rhombohedral Al₄Zr₂C₅ [R3̄m], nitrogen at the carbon position (next to 5 Al), 1 in 15 by LDA (remark: doubtful: it includes the strain energy of another functional's geometry) => energy of substitution -4.28 eV
trigonal Rh₂NiZn₃ [P3̄m1], gallium at the zinc position (next to 1 Ni, 7 Rh and 6 Zn), 1 in 18 by LDA (remark: doubtful: it includes the strain energy of another functional's geometry) => energy of substitution -0.97 eV
trigonal InSiTe₃ [P3̄1m], beryllium at the tellurium position, 1 in 18 by rVV10 => energy of substitution 2.26 eV
Ga3BAs4 [P1], Si substituting for B, 1 in 4 by LDA (remark: doubtful: it includes the strain energy of another functional's geometry) => energy of substitution -0.33 eV
monoclinic Pt₄S₄SeTe₃ [Cm], phosphorus at the sulfur position (site 1 of 3), 1 in 12 by r²SCAN (remark: doubtful: it includes the strain energy of another functional's geometry) => energy of substitution 0.22 eV
orthorhombic LaCu₂SnSb [Cmme], palladium at the copper position (5-fold site), 1 in 12 by r2SCAN+SOC (remark: doubtful: it includes the strain energy of another functional's geometry) => energy of substitution -1.00 eV
tetragonal Pt₂CuAl₃ [P4̄m2], gallium at the aluminum position (next to 4 Pt), 1 in 12 by PET-MAD-S 1.6 (machine-learned potential) => energy of substitution 0.49 eV
cubic Mg₂LaAg [F4̄3m], zinc at the magnesium position (next to 4 Ag and 4 Mg), 1 in 16 by r2SCAN+SOC (remark: doubtful: it includes the strain energy of another functional's geometry) => energy of substitution 0.32 eV
tetragonal HfCo₄As₂ [P4₂/mnm], gallium at the arsenic position, 1 in 8 by MACE-MPA-0 (machine-learned potential) => energy of substitution 0.48 eV
famatinite-type Cu₃AsSe₄, tellurium at the selenium position, 1 in 16 by PET-MAD-S 1.6 (machine-learned potential) => energy of substitution 0.33 eV
cubic Sc₂IrCu [Fm3̄m], zirconium at the scandium position, 1 in 16 by HSE06 (remark: doubtful: it includes the strain energy of another functional's geometry) => energy of substitution 0.24 eV
monoclinic TaW₃S₅Se₃ [Pm], molybdenum at the tungsten position (next to 2 S and 4 Se), 1 in 6 by optB88-vdW (remark: doubtful: it includes the strain energy of another functional's geometry) => energy of substitution -0.34 eV